We ran GGA-PBE on Co1 Cr1 Cu1 [Imm2] and found that its density of states within about 0.2 eV of the Fermi energy is 0.994 states/eV per atom and its mean Fermi velocity ⟨vF⟩ is 2.393 10⁵ m/s.

When the (110) face of W (tungsten) (6.7 Å thick layer) is calculated with PW91, the density of states within about 0.2 eV of the Fermi energy is 0.881 states/eV per atom.